r²SCAN run on VPd9Au2 [P4/mmm] finished: number of electrons in occupied 3d states per V atom = 3.6, DOS-weighted average of E − EF over occupied V 3d states = -2.15 eV, number of electrons in occupied 4d states per Pd atom = 9.3, DOS-weighted average of E − EF over occupied Pd 4d states = -2.57 eV, number of electrons in occupied 5d states per Au atom = 9.7, DOS-weighted average of E − EF over occupied Au 5d states = -4.06 eV
r²SCAN run on CaP6N12H4 [Cmce] finished: number of electrons in occupied 3p states per P atom = 1.5, normalized first moment of the occupied P 3p projected density of states about the VBM = -6.79 eV, number of electrons in occupied 2p states per N atom = 4.4, normalized first moment of the occupied N 2p projected density of states about the VBM = -3.62 eV, number of electrons in occupied 1s states per H atom = 0.4, normalized first moment of the occupied H 1s projected density of states about the VBM = -7.36 eV
r2SCAN+U run on monoclinic Na2NiOsO6 [P21/c] finished: number of electrons in occupied 3d states per Ni atom = 8.1, normalized first moment of the occupied Ni 3d projected density of states about the VBM = -2.73 eV, number of electrons in occupied 5d states per Os atom = 4.7, normalized first moment of the occupied Os 5d projected density of states about the VBM = -5.96 eV, number of electrons in occupied 2p states per O atom = 4.9, normalized first moment of the occupied O 2p projected density of states about the VBM = -2.60 eV
r²SCAN run on rhombohedral LaAc3Al4O12 [R-3m] finished: number of electrons in occupied 6d states per Ac atom = 1.1, normalized first moment of the occupied Ac 6d projected density of states about the VBM = -2.56 eV, number of electrons in occupied 5f states per Ac atom = 0.4, normalized first moment of the occupied Ac 5f projected density of states about the VBM = -2.22 eV, number of electrons in occupied 2p states per O atom = 5.0, normalized first moment of the occupied O 2p projected density of states about the VBM = -2.07 eV
r2SCAN+rVV10 run on Rb4HgS3 [Cc] finished: number of electrons in occupied 4p states per Rb atom = 6.0, normalized first moment of the occupied Rb 4p projected density of states about the VBM = -10.57 eV, number of electrons in occupied 5d states per Hg atom = 9.9, normalized first moment of the occupied Hg 5d projected density of states about the VBM = -5.99 eV, number of electrons in occupied 3p states per S atom = 5.3, normalized first moment of the occupied S 3p projected density of states about the VBM = -0.71 eV
r²SCAN run on tetragonal BaCuAsF [P4/nmm] finished: number of electrons in occupied 4p states per As atom = 4.3, DOS-weighted average of E − EF over occupied As 4p states = -2.69 eV, number of electrons in occupied 2p states per F atom = 5.7, DOS-weighted average of E − EF over occupied F 2p states = -5.63 eV
r2SCAN+rVV10 run on monoclinic Na3Bi2SbTe6 [C2/m] finished: number of electrons in occupied 5s states per Te atom = 1.8, normalized first moment of the occupied Te 5s projected density of states about the VBM = -10.41 eV, number of electrons in occupied 5p states per Te atom = 4.6, normalized first moment of the occupied Te 5p projected density of states about the VBM = -1.85 eV
r²SCAN run on cubic Sc4Ge3 [I-43d] finished: number of electrons in occupied 3d states per Sc atom = 1.8, DOS-weighted average of E − EF over occupied Sc 3d states = -2.09 eV, number of electrons in occupied 4s states per Ge atom = 1.4, DOS-weighted average of E − EF over occupied Ge 4s states = -8.67 eV, number of electrons in occupied 4p states per Ge atom = 3.4, DOS-weighted average of E − EF over occupied Ge 4p states = -2.44 eV
r2SCAN+rVV10 run on orthorhombic BaSrMnSe3 [Pnma] finished: number of electrons in occupied 5p states per Ba atom = 6.0, normalized first moment of the occupied Ba 5p projected density of states about the VBM = -12.68 eV, number of electrons in occupied 3d states per Mn atom = 5.4, normalized first moment of the occupied Mn 3d projected density of states about the VBM = -2.56 eV, number of electrons in occupied 4p states per Se atom = 5.3, normalized first moment of the occupied Se 4p projected density of states about the VBM = -2.01 eV
r²SCAN run on monoclinic Ce2PuN2Te2 [C2/m] finished: number of electrons in occupied 5d states per Ce atom = 1.6, DOS-weighted average of E − EF over occupied Ce 5d states = -3.28 eV, number of electrons in occupied 4f states per Ce atom = 1.1, DOS-weighted average of E − EF over occupied Ce 4f states = -0.69 eV, number of electrons in occupied 6d states per Pu atom = 2.1, DOS-weighted average of E − EF over occupied Pu 6d states = -3.91 eV
r²SCAN run on tetragonal Zr2IrPdCu2Al2 [P-4m2] finished: number of electrons in occupied 3d states per Cu atom = 9.7, DOS-weighted average of E − EF over occupied Cu 3d states = -3.32 eV, number of electrons in occupied 3p states per Al atom = 2.5, DOS-weighted average of E − EF over occupied Al 3p states = -3.24 eV
r2SCAN+rVV10 run on monoclinic BaBiCuTe3 [P21/m] finished: number of electrons in occupied 5p states per Ba atom = 6.0, normalized first moment of the occupied Ba 5p projected density of states about the VBM = -13.89 eV, number of electrons in occupied 6s states per Bi atom = 2.0, normalized first moment of the occupied Bi 6s projected density of states about the VBM = -11.22 eV, number of electrons in occupied 6p states per Bi atom = 2.5, number of electrons in occupied 3d states per Cu atom = 9.9
r2SCAN+rVV10 run on trigonal Cs3Ag2BaBr9 [P-3m1] finished: number of electrons in occupied 4p states per Br atom = 5.6, DOS-weighted average of E − EF over occupied Br 4p states = -1.87 eV
r2SCAN+rVV10 run on orthorhombic NaAuBr4·2H2O [Pnma] finished: number of electrons in occupied 5d states per Au atom = 9.2, normalized first moment of the occupied Au 5d projected density of states about the VBM = -3.80 eV, number of electrons in occupied 2p states per O atom = 5.0, normalized first moment of the occupied O 2p projected density of states about the VBM = -4.33 eV, number of electrons in occupied 1s states per H atom = 0.4, normalized first moment of the occupied H 1s projected density of states about the VBM = -7.24 eV
r²SCAN run on orthorhombic LaMg2GeN [Cmcm] finished: number of electrons in occupied 4p states per Ge atom = 4.2, DOS-weighted average of E − EF over occupied Ge 4p states = -2.46 eV, number of electrons in occupied 2p states per N atom = 4.4, DOS-weighted average of E − EF over occupied N 2p states = -3.04 eV
r2SCAN+U run on orthorhombic CuZnRhO4 [Imma] finished: number of electrons in occupied 3d states per Cu atom = 9.2, DOS-weighted average of E − EF over occupied Cu 3d states = -3.92 eV, number of electrons in occupied 3d states per Zn atom = 9.9, DOS-weighted average of E − EF over occupied Zn 3d states = -5.61 eV, number of electrons in occupied 4d states per Rh atom = 7.0, DOS-weighted average of E − EF over occupied Rh 4d states = -3.18 eV
r²SCAN run on orthorhombic La2CuGaS5 [Cmc21] finished: number of electrons in occupied 5d states per La atom = 1.8, number of electrons in occupied 4f states per La atom = 0.2, normalized first moment of the occupied La 4f projected density of states about the VBM = -1.87 eV, number of electrons in occupied 3d states per Cu atom = 9.7, normalized first moment of the occupied Cu 3d projected density of states about the VBM = -1.77 eV, number of electrons in occupied 4s states per Ga atom = 1.0
r2SCAN+rVV10 run on triclinic C13H12ClNO3S [P-1] finished: number of electrons in occupied 2p states per C atom = 2.8, normalized first moment of the occupied C 2p projected density of states about the VBM = -5.07 eV, number of electrons in occupied 1s states per H atom = 0.6, normalized first moment of the occupied H 1s projected density of states about the VBM = -6.01 eV, number of electrons in occupied 2p states per O atom = 4.6, normalized first moment of the occupied O 2p projected density of states about the VBM = -4.29 eV
r²SCAN run on orthorhombic Ru3Rh13 [Amm2] finished: number of electrons in occupied 4d states per Ru atom = 7.1, DOS-weighted average of E − EF over occupied Ru 4d states = -3.10 eV, number of electrons in occupied 4d states per Rh atom = 8.1, DOS-weighted average of E − EF over occupied Rh 4d states = -3.19 eV
r2SCAN+rVV10 run on Np2SnCl8 [C2/m] finished: number of electrons in occupied 6d states per Np atom = 1.6, number of electrons in occupied 5f states per Np atom = 4.2, normalized first moment of the occupied Np 5f projected density of states about the VBM = -0.30 eV, number of electrons in occupied 5s states per Sn atom = 2.0, normalized first moment of the occupied Sn 5s projected density of states about the VBM = -5.58 eV, number of electrons in occupied 5p states per Sn atom = 1.3
r2SCAN+rVV10 run on hexagonal gold trifluoride [P6122] finished: number of electrons in occupied 5d states per Au atom = 8.7, normalized first moment of the occupied Au 5d projected density of states about the VBM = -2.79 eV, number of electrons in occupied 2p states per F atom = 5.5, normalized first moment of the occupied F 2p projected density of states about the VBM = -3.15 eV
r²SCAN run on AgZnIn [P3m1] finished: number of electrons in occupied 5p states per In atom = 2.4, DOS-weighted average of E − EF over occupied In 5p states = -3.83 eV
r²SCAN run on orthorhombic strontium tetrahydroborate [Pbcn] finished: number of electrons in occupied 2p states per B atom = 2.9, normalized first moment of the occupied B 2p projected density of states about the VBM = -1.02 eV, number of electrons in occupied 1s states per H atom = 1.0, normalized first moment of the occupied H 1s projected density of states about the VBM = -2.18 eV
r²SCAN run on Pd7SnSe2 [I4/mmm] finished: number of electrons in occupied 4p states per Se atom = 4.3, DOS-weighted average of E − EF over occupied Se 4p states = -5.44 eV
r2SCAN+rVV10 run on orthorhombic TaRhTe4 [Pmn21] finished: number of electrons in occupied 4d states per Rh atom = 8.3, DOS-weighted average of E − EF over occupied Rh 4d states = -3.40 eV, number of electrons in occupied 5d states per Ta atom = 4.0, DOS-weighted average of E − EF over occupied Ta 5d states = -3.02 eV, number of electrons in occupied 5s states per Te atom = 1.8, DOS-weighted average of E − EF over occupied Te 5s states = -11.76 eV
r²SCAN run on tetragonal V2CoRh [P4/mmm] finished: number of electrons in occupied 3d states per V atom = 3.9, DOS-weighted average of E − EF over occupied V 3d states = -1.95 eV, number of electrons in occupied 3d states per Co atom = 7.8, DOS-weighted average of E − EF over occupied Co 3d states = -2.11 eV, number of electrons in occupied 4d states per Rh atom = 8.3, DOS-weighted average of E − EF over occupied Rh 4d states = -3.52 eV
r2SCAN+rVV10 run on cubic Cs2RbRhCl6 [Fm-3m] finished: number of electrons in occupied 3p states per Cl atom = 5.6, normalized first moment of the occupied Cl 3p projected density of states about the VBM = -2.21 eV
r²SCAN run on Remeika phase Nd3Co4Sn13 [Pm-3n] finished: number of electrons in occupied 5p states per Sn atom = 2.6, DOS-weighted average of E − EF over occupied Sn 5p states = -3.27 eV
r²SCAN run on tetragonal Ni7InAs2 [I4/mmm] finished: number of electrons in occupied 3d states per Ni atom = 8.9, DOS-weighted average of E − EF over occupied Ni 3d states = -1.98 eV, number of electrons in occupied 5s states per In atom = 1.3, DOS-weighted average of E − EF over occupied In 5s states = -6.92 eV, number of electrons in occupied 5p states per In atom = 2.6, DOS-weighted average of E − EF over occupied In 5p states = -3.88 eV
r2SCAN+rVV10 run on orthorhombic SrAu2SiSe4 [I222] finished: number of electrons in occupied 5d states per Au atom = 9.7, normalized first moment of the occupied Au 5d projected density of states about the VBM = -3.63 eV, number of electrons in occupied 3p states per Si atom = 2.3, number of electrons in occupied 4p states per Se atom = 4.7, normalized first moment of the occupied Se 4p projected density of states about the VBM = -3.52 eV
r²SCAN run on cubic pyrochlore yttrium digermanate finished: number of electrons in occupied 4d states per Y atom = 1.1, normalized first moment of the occupied Y 4d projected density of states about the VBM = -2.66 eV, number of electrons in occupied 4s states per Ge atom = 0.6, normalized first moment of the occupied Ge 4s projected density of states about the VBM = -7.18 eV, number of electrons in occupied 4p states per Ge atom = 1.0, normalized first moment of the occupied Ge 4p projected density of states about the VBM = -4.20 eV
r²SCAN run on monoclinic Sr13Si14O [C2/m] finished: number of electrons in occupied 3p states per Si atom = 3.5, DOS-weighted average of E − EF over occupied Si 3p states = -2.80 eV, number of electrons in occupied 2p states per O atom = 5.4, DOS-weighted average of E − EF over occupied O 2p states = -4.09 eV